{"formula": "Ta5Zr", "sg": "Cmmm", "xc": "PET-OMat-S (machine-learned potential)", "heat of formation [eV atom⁻¹]": 0.08}